Computed values

* Hf3FeCo2 in P4/mmm: PET-OMat-S (machine-learned potential) compression modulus 149 GPa
* In2B3P4Sb in Cm: PET-MAD-S 1.6 (machine-learned potential) compression modulus 98 GPa
* orthorhombic Co₆Ga₅Al in Cmmm, #65: PBEsol compression modulus 200 GPa
* Ir2CuAl in P4/mmm: r2SCAN compression modulus 256 GPa
* Ca3Ag2Sn in P4/mmm, on the lattice of Ca3Ag2Ga: PBEsol compression modulus 53 GPa
* tetragonal LaPdAl₅ in P4/mmm, #123: PBEsol compression modulus 86 GPa
* orthorhombic CaCe₃Se₄ in Cmmm, #65: PBEsol compression modulus 67 GPa
* monoclinic PbZrO₃ in P2₁/m, #11: PET-MAD-S 1.6+D3(BJ) (machine-learned potential) compression modulus 104 GPa; vs measured: PbZrO3 (orthorhombic (I), Pbam): bulk modulus 154 GPa (Birch-Murnaghan fit with K' fixed at 4, high-pressure X-ray diffraction)
* tetragonal FePt₇Si₂ in I4/mmm, #139: MACE-MPA-0 (machine-learned potential) compression modulus 215 GPa
* cubic CaSiS₃ in Pm-3m, #221: PBEsol compression modulus 79 GPa
* CrCo2Sn in Fm-3m: r2SCAN compression modulus 184 GPa
* tetragonal PtNi₂CuRu₄ in P4mm, #99: HSE06 compression modulus 272 GPa
* SmAgGe in Cmc21: PET-OMat-S (machine-learned potential) compression modulus 74 GPa
* cubic MgHf₃N₄ in Pm-3m, #221: PBEsol compression modulus 259 GPa
* LaPd in Pnma: PET-OMat-S (machine-learned potential) compression modulus 66 GPa
* hexagonal Co₄NiCu in P-6, #174: r2SCAN compression modulus 211 GPa